Calculated properties

Compound, Case, Functional, Remark, Result
"amorphous Si3N4 with NH2 and NH surface densities of 4.3 and 4.3 nm⁻², respectively", "surface N atom (bonded to H and Si, and to O of the adsorbate; 0.6 Å below the adsorbate-free surface's top heavy atom) beside adsorbed atomic O, adsorbed at an areal density of 0.86/nm²", r²SCAN+rVV10, "one small patch, and a learned potential made the glass; the surface is metastable, as it has a lower form; a bond of the surface opens", N–H bond length 1.02 Å; N–Si bond length 1.76 Å; N–O(ads) bond length 1.48 Å
(101) face of alpha-cristobalite SiO2 carrying 4.9 hydroxyls per square nanometre as single silanols, "N atom (in a molecule with no bond to the surface; bonded to H, N and C; donating an H bond to O) of intact adsorbed benzotriazole, adsorbed at an areal density of 0.61/nm²", r²SCAN+rVV10, -, N–H bond length 1.03 Å; bonded N–N distance 1.33 Å; N–C bond length 1.36 Å; H-to-acceptor separation in the H bond donated to oxygen 1.76 Å; z coordinate relative to the highest non-hydrogen atom of the slab without adsorbate 1.4 Å